Computed values

- Mo<sub>3</sub>Si<sub>5</sub>Ge in C2, #5: r2SCAN meta-GGA density 6.805 g/cm³, avg. NN distance r<sub>NN</sub> 2.555 angstrom, lattice parameter along the a axis 4.624 angstrom, length of lattice vector b 7.997 angstrom, cell length c 6.611 angstrom, conventional-cell β 90.25 deg
- Cd2AuZn3 in R-3m: r2SCAN meta-GGA density 10.03 g/cm³, avg. NN distance r<sub>NN</sub> 2.765 angstrom, lattice parameter along the a axis 5.274 angstrom, cell length c 12.75 angstrom, mean distance between the cadmium site and the 16 closest atoms 3.113 angstrom
- WSeTe in P-3m1: r2SCAN+D3(BJ) density 9.443 g/cm³, avg. NN distance r<sub>NN</sub> 2.628 angstrom, lattice parameter along the a axis 3.411 angstrom, cell length c 27.26 angstrom, mean distance between the tungsten site and the 6 closest atoms 2.628 angstrom
- Pd<sub>4</sub>ZrHf<sub>2</sub>Ge<sub>2</sub>Si<sub>2</sub> in Immm, #71: r2SCAN meta-GGA density 9.936 g/cm³, avg. NN distance r<sub>NN</sub> 2.576 angstrom, lattice parameter along the a axis 3.981 angstrom, length of lattice vector b 6.823 angstrom, cell length c 13.23 angstrom, mean distance between the palladium site and the 10 closest atoms 2.714 angstrom
- Co4PtCu in Pmm2: GGA-PBEsol density 11.93 g/cm³, avg. NN distance r<sub>NN</sub> 2.421 angstrom, lattice parameter along the a axis 2.579 angstrom, length of lattice vector b 3.472 angstrom, cell length c 7.683 angstrom, mean distance between the copper site and the 12 closest atoms 2.574 angstrom
- Re3VS6Se2 in P3m1: rVV10 density 6.999 g/cm³, avg. NN distance r<sub>NN</sub> 2.437 angstrom, lattice parameter along the a axis 3.282 angstrom, cell length c 24.41 angstrom, mean distance between the rhenium site and the 6 closest atoms 2.455 angstrom
- Na3BrI2 in P1, P1 order with 50% unlike pairs: GGA-PBEsol density 2.755 g/cm³, avg. NN distance r<sub>NN</sub> 2.914 angstrom, lattice parameter along the a axis 8.366 angstrom, length of lattice vector b 8.391 angstrom, cell length c 8.426 angstrom
- PdMoTiSi<sub>3</sub> in Amm2, #38: GGA-PBEsol density 6.309 g/cm³, avg. NN distance r<sub>NN</sub> 2.473 angstrom, lattice parameter along the a axis 3.552 angstrom, length of lattice vector b 3.335 angstrom, cell length c 14.87 angstrom, mean distance between the palladium site and the 6 closest atoms 2.571 angstrom
- CS2 in Pnma: HSE06+D3 density 1.416 g/cm³, avg. NN distance r<sub>NN</sub> 1.542 angstrom, lattice parameter along the a axis 8.963 angstrom, length of lattice vector b 6.869 angstrom, cell length c 5.802 angstrom, mean radius of the first coordination shell around the sulfur site 1.542 angstrom [experimental value: CS2 (phase not stated): density = 1.5539 g/cm³ (157.5 K)]
- IrCr<sub>2</sub> in Fd-3m, #227, biaxial ε<sub>∥</sub> = +0.5%, (001) plane: r2SCAN meta-GGA density 13.42 g/cm³, avg. NN distance r<sub>NN</sub> 2.477 angstrom, shortest center-to-vertex distance in the Ir coordination polyhedron 2.742 angstrom, maximum first-shell bond length around iridium 2.877 angstrom, lattice strain perpendicular to the (001) planes -0.450 %
- PbHg3Se3Te in Pmm2: HSE06 hybrid DFT density 7.273 g/cm³, avg. NN distance r<sub>NN</sub> 2.734 angstrom, lattice parameter along the a axis 4.506 angstrom, length of lattice vector b 9.218 angstrom, cell length c 6.450 angstrom, mean distance between the mercury site and the 4 closest atoms 2.742 angstrom
- Cs3Nb2S11 in C2/c: GGA-PBEsol density 3.284 g/cm³, avg. NN distance r<sub>NN</sub> 2.371 angstrom, lattice parameter along the a axis 36.38 angstrom, length of lattice vector b 8.293 angstrom, cell length c 12.71 angstrom, conventional-cell β 98.75 deg